First-principles data

Q: What does HSE12s give for MgYCuAsP (P3m1) (1 + 1 superlattice)?
A: The calculated Eg is 0.90 eV.

Q: What does r2SCAN meta-GGA give for anatase-type ZrO2 (I41/amd)?
A: The calculated Eg is 4.48 eV.
Experimentally, ZrO2 (phase not stated) has a band gap of 5.8 eV (indirect).

Task: estimate the PBE0 result for Cs₂PdBiSb (Amm2) (1 + 1 superlattice).
Answer: calculated Eg 1.82 eV

Task: estimate the HISS result for a nanosheet of GeP (two layers, turned 180°, P over Ge).
Answer: calculated Eg 1.60 eV

Task: estimate the r2SCAN meta-GGA result for CdHgAs₂P₂ (C222) (2 + 2 superlattice) (remark: doubtful: the gap is so narrow that the bands may be crossed or inverted).
Answer: calculated Eg 0.09 eV

Q: What does HSE06 hybrid DFT give for ZnHgAs₂P₂ (R3m) (1 + 1 superlattice)?
A: The calculated Eg is 0.00 eV.

Task: estimate the TPSS result for Zr₆GeBi₂ (P6̄).
Answer: calculated Eg 0.00 eV

Task: estimate the r2SCAN meta-GGA result for RbZnP (P6₃/mmc).
Answer: calculated Eg 1.11 eV

Task: estimate the DFT (PBEsol) result for BeMg₂SSe₂ (Imm2).
Answer: calculated Eg 2.62 eV

Task: estimate the HSE06 hybrid DFT result for Si₂Ge₂N₄SO (Cm) (2 + 2 superlattice).
Answer: calculated Eg 4.96 eV

Task: estimate the HSE06+D3(BJ) result for a nanosheet of SnAsSe₃ (two layers, turned 180°, Se over Se).
Answer: calculated Eg 0.00 eV

Task: estimate the PBEsol+DMFT result for Mn₂FeIr₂CoAlGa (Pmm2) (1 + 1 superlattice).
Answer: calculated Eg 0.00 eV

Task: estimate the HSE06 hybrid DFT result for Sr₂Au₃Al₄As (P4̄m2).
Answer: calculated Eg 0.00 eV

Q: What does B3LYP give for SrTiO₃ (Amm2)?
A: The calculated Eg is 3.69 eV.
When SrTiO3 (cubic perovskite) is measured, the band gap is 3.25 eV (indirect).

Task: estimate the DD-PBE0 result for B2AsP (P-4m2) (1 + 1 superlattice).
Answer: calculated Eg 1.64 eV

Q: What does MGGAC give for IrRhGe₂ (Pmc2₁) (1 + 1 superlattice)?
A: The calculated Eg is 0.00 eV.

Q: What does HSE06 hybrid DFT give for rock-salt NbC (Fm3̄m)?
A: The calculated Eg is 0.00 eV.
Experimentally, it has a band gap of 0 eV (NaCl type, a metal, no gap).

Task: estimate the DFT-LDA result for CoAu2Ni2 (I4mm).
Answer: calculated Eg 0.00 eV

Q: What does HSE06 hybrid DFT give for Zn₂SeS (P4̄m2) (4 + 4 superlattice)?
A: The calculated Eg is 2.59 eV.

Task: estimate the HSE06+D3(BJ) result for ZrTiS₄ (C2/m).
Answer: calculated Eg 0.78 eV

Task: estimate the HSEsol result for Ba2ZrNbO6 (Pmma) (2 + 2 superlattice).
Answer: calculated Eg 0.00 eV

Task: estimate the QSGW result for NaCaSb (F-43m).
Answer: calculated Eg 2.65 eV

Q: What does r2SCAN meta-GGA give for MgZnC₂N₄ (R3̄m) (2 + 2 superlattice)?
A: The calculated Eg is 3.01 eV.

Task: estimate the HISS result for LaWN₂ (P4/mmm).
Answer: calculated Eg 0.00 eV